DFT results

a free-standing (111) film of 3 cation layers cut from polar orthorhombic (Pca21) HfO2, polar axis c, with 1 × (OH⁻ added on the positive face and H⁺ added on the negative face) per 45 Å² cell
functional: one-shot HSE06 on r²SCAN+rVV10 orbitals and geometries
remark: not checked against measurements
surface energy γ (mean of both faces, relative to the crystal and free H2O at 0 K): 0.98 J m-2
total energy referenced to the bulk monoclinic (P21/c) crystal and isolated H2O molecules at T = 0 K: 528.9 meV per cation
bulk energy of the parent phase with respect to monoclinic P21/c bulk: 71.9 meV per cation
H2O adsorption energy per pair of charges placed on the faces, relative to the clean slab (negative if exothermic): -1.747 eV

freestanding (111)-oriented monoclinic ZrO2 (P21/c) thin film with a thickness of 5 cation layers, with 1 × (3 O → 2 N) substitution on each surface per 49 Å² cell
functional: LDA on r²SCAN+rVV10 geometries
remark: not checked against measurements
surface energy γ (mean of both faces, relative to the crystal and free NH3 and H2O at 0 K): 3.17 J m-2
formation energy relative to bulk monoclinic P21/c and gas-phase NH3 and H2O at 0 K: 977.9 meV per cation
reaction energy ΔE of the bare slab with NH3, giving off H2O, per 3 O removed and 2 N incorporated (ΔE < 0 favourable): 5.094 eV
absolute value of the vacuum-level discontinuity across the film: 0.00 eV

freestanding Hf0.5Zr0.5O2 membrane with (100) faces and 6 cation layers, derived from the polar oIII polymorph (Pca2_1), polar axis along c, alternating Hf and Zr planes, 2 H2O adsorbed per 26 Å² surface cell on each side
functional: one-shot HSE06 on r²SCAN+rVV10 orbitals and geometries
remark: the same calculation in r2SCAN+rVV10 missed its lab check
surface energy γ (mean of both faces, relative to the crystal and free H2O at 0 K): 0.03 J m-2
energy of adsorption on the initially bare film, per H2O (negative when energetically favoured): -1.132 eV